DFT results

* near-interfacial O_i defect in an a-HfO2/a-Al2O3 stack, 1.7 Å into the amorphous Al2O3 from interface 1, bonded to 2 Al + 1 Hf at charge +2, bonded to 3 Al at charge -2: HSE06 (remark: one site in one model; a metastable level; its depth differs with its charge; this method missed its lab check; includes rebonding) charge transition level above the a-HfO2 VBM for -1 → 0, at the fixed geometry of the initial charge state -0.03 eV, relaxation energy after the vertical transition from charge -1 to 0 2.55 eV, mass-weighted displacement ΔQ between charge states 0 and -1 9.7 amu^½ Å